DFT results

Within HSE, ZnPtBa in P6_3/mmc, #194 is found to have an electronic density of states near the Fermi level (within about 0.2 eV) of 0.360 states/eV per atom, a Hill-averaged shear modulus G_H of 22.29 GPa, an E_VRH of 58.68 GPa, a second-order elastic constant C11 of 94.84 GPa, a second-order elastic constant C12 of 54.55 GPa and a second-order elastic constant C13 of 35.02 GPa.
Measurements on unstrained GeBi2Te4 (trigonal, R-3m) find a band gap of 0.19 eV. Within HSE, GeBi2Te4 in R-3m, #166 (+0.75% uniaxial strain parallel to [1-100]) is found to have a calculated smallest direct gap of 1.026 eV.
Within r²SCAN, ScY2CdC in P4/mmm, #123 is found to have a volumetric mass density of 5.183 g/cm3, a mean nearest-neighbor separation of 2.561 Å, an a-axis length of 4.988 Å, a unit-cell parameter c of 4.470 Å and a mean distance d_avg of the 12 nearest atoms from the Cd site of 3.408 Å.
Within GGA-PBEsol, CaSrBa2S4 in P2/m, #10 is found to have a lowest ω_opt(Γ) (< 0 if imaginary) of 68.79 cm^-1, a ⟨ε_∞⟩ of 5.088 and a static refractive index n(0) averaged over directions of 2.256.